Computed values

Crystal, Space group, Case, Theory, Result
β-zirconium monosilicide, Cmcm, +1% biaxial strain parallel to (010), DFT (r2SCAN), lowest zone-center optical phonon frequency (negative if imaginary) 152.3 cm⁻¹
BaIn2PbCl6, R3, on the lattice of SrIn2PbCl6, DFT (r2SCAN), lowest zone-center optical phonon frequency (negative if imaginary) 30.91 cm⁻¹
Al1 B1 Cu2 Se4, I-4, -, DFT (r2SCAN), "lowest zone-center optical phonon frequency (negative if imaginary) 69.25 cm⁻¹; orientation-averaged phonon thermal conductivity at 300 K 5.035 W/m·K; κ_lat ⊥ c at 300 K 4.776 W/m·K; κ_L along the c axis at 300 K 5.551 W/m·K; κ_l,avg (300 K, no isotope scattering) 5.118 W/m·K"
AlB3P2As2, P3m1, "+2% biaxial strain in the (0001) plane, other dimensions held", DFT (r2SCAN), lowest zone-center optical phonon frequency (negative if imaginary) 77.31 cm⁻¹
Ir2PdSi2, P4/mbm, -, SevenNet-0 (machine-learned potential), lowest zone-center optical phonon frequency (negative if imaginary) 37.85 cm⁻¹
Au1 In1 Pd2, P4/mmm, -, PET-MAD-S 1.6 (machine-learned potential), lowest zone-center optical phonon frequency (negative if imaginary) 84.28 cm⁻¹
Al6 Ba1 Rh1, P4/mmm, -, SOGGA, lowest zone-center optical phonon frequency (negative if imaginary) 97.20 cm⁻¹
CaTa2O6 (calcium metatantalate), Imm2, -, DFT (r2SCAN), lowest zone-center optical phonon frequency (negative if imaginary) -78.90 cm⁻¹; ε_∞ (isotropic average) 4.848; isotropically averaged refractive index n(λ → ∞) 2.202
β-tin, -, -2% biaxial strain parallel to (110), PET-OMAD-S (machine-learned potential), lowest zone-center optical phonon frequency (negative if imaginary) 39.81 cm⁻¹
C2 Ta1 V1 W2, Cm, -, DFT-PBEsol, lowest zone-center optical phonon frequency (negative if imaginary) 120.9 cm⁻¹; electron-phonon coupling constant λ 0.488; 300 K electron mean free path 4.678 nm
As1 Mg1 Na1 O4, I-4, at a pressure of 10 GPa, DFT (r2SCAN), lowest zone-center optical phonon frequency (negative if imaginary) 166.0 cm⁻¹; ε_∞ (isotropic average) 2.531; isotropically averaged refractive index n(λ → ∞) 1.591; birefringence (n_e − n_o) -0.025
Pt3 Ti5, P4/mmm, -, PET-OMat-S (machine-learned potential), lowest zone-center optical phonon frequency (negative if imaginary) 59.79 cm⁻¹
Au2 Ba1, P6/mmm, -, DFT (LDA), lowest zone-center optical phonon frequency (negative if imaginary) 51.92 cm⁻¹
N (nitrogen), P63/mmc, -, r²SCAN+D3(BJ), lowest zone-center optical phonon frequency (negative if imaginary) -53.28 cm⁻¹
IrPdCuGa, F-43m, at 10 GPa, DFT (r2SCAN), lowest zone-center optical phonon frequency (negative if imaginary) 165.5 cm⁻¹
Y1 Zn1, Cmcm, in the unit cell of YAl, PET-OMat-S (machine-learned potential), lowest zone-center optical phonon frequency (negative if imaginary) 87.48 cm⁻¹
LuGa2N3, Imm2, on the lattice of LuAl2N3, hybrid DFT (HSE06), lowest zone-center optical phonon frequency (negative if imaginary) 108.8 cm⁻¹
Ag1 Ga2 La1 Zn1, I-4m2, -, DFT-PBEsol, lowest zone-center optical phonon frequency (negative if imaginary) 54.96 cm⁻¹
ordered InP0.5Sb0.5, R3m, in the unit cell of In2AsSb, DFT (r2SCAN), lowest zone-center optical phonon frequency (negative if imaginary) 32.35 cm⁻¹
Ge1 In1 Te1, R-3m, -, rVV10, lowest zone-center optical phonon frequency (negative if imaginary) 30.34 cm⁻¹
Ag2 Rh3 Sb1, P-3m1, "+2.4% (0001) biaxial strain, out-of-plane dimension fixed", DFT (r2SCAN), lowest zone-center optical phonon frequency (negative if imaginary) 66.52 cm⁻¹
Al3 Cu2 Pt1 Ru2, Cmm2, -, DFT-PBEsol, lowest zone-center optical phonon frequency (negative if imaginary) -63.08 cm⁻¹
Al1 Au1 Se2, P42/m, -, DFT (LDA), lowest zone-center optical phonon frequency (negative if imaginary) 38.37 cm⁻¹
Sc3Pb, P63/mmc, -, PET-OMat-S (machine-learned potential), lowest zone-center optical phonon frequency (negative if imaginary) 74.14 cm⁻¹